crystal, space group, case, method, remark, avg. in-plane stress (+ = tension) [GPa]
Ga3AsSb2, I-4m2, -1.5% biaxial strain in the (001) plane, LAK, -, -1.367
BaCu2SnSe4 (BCTSe), "Ama2, no. 40", -0.8% isotropic strain within the (100) plane, PBE, doubtful, -0.353
FeGe2 (iron digermanide), "Fmmm, no. 69", "ε_biax = +2% in the (110) plane, all other strains zero", PBEsol, -, 6.605
SnGe4Si, Imm2, +2% biaxial strain in the (001) plane, PBEsol, -, 2.095
InSc5N6, "Cmmm, no. 65", "ε_biax = +2% in the (100) plane, all other strains zero", r2SCAN, -, 8.796
InAg2Au, "P3m1, no. 156", -2.4% isotropic strain within the (11-20) plane, PBE, -, -1.394
BiCuSe2, "Pmmn, no. 59", +0.8% isotropic strain within the (010) plane, PBE+D3(BJ), doubtful, 0.684
D019 YAl3, P63/mmc, -3.6% biaxial strain in the (0001) plane, LDA, -, -4.256
Cu2SrO3, "Cmmm, no. 65", -3% isotropic strain within the (001) plane, PBE, doubtful, -13.01
NiPt2CoSi4, "Pm, no. 6", -3% isotropic strain within the (010) plane, r2SCAN, -, -7.872
Ga4AsSb3, "R3m, no. 160", +1.5% isotropic strain within the (0001) plane, PBE+D3(BJ), -, 1.637
AlBN2, "Pm, no. 6", +1.2% isotropic strain within the (001) plane, LDA, -, 3.557
MoWO6, "P4mm, no. 99", +1.2% isotropic strain within the (001) plane, PBE, -, 4.668
4H-germanium, -, +2.4% isotropic strain within the (0001) plane, TPSS, -, 3.203
MoWTe4, "P-6m2, no. 187", "ε_biax = +4.5% in the (0001) plane, all other strains zero", rev-vdW-DF2, -, 5.951
Mo4Te7S, "Cm, no. 8", -3% isotropic strain within the (001) plane, rev-vdW-DF2, -, -3.558